1. Y4AlSbS9 (Aea2, No. 41): r²SCAN energy above hull 0.0 meV/atom, cohesive energy 5.16 eV/atom, density 3.98 g/cm³, formation energy with spin-orbit coupling -1.873 eV/atom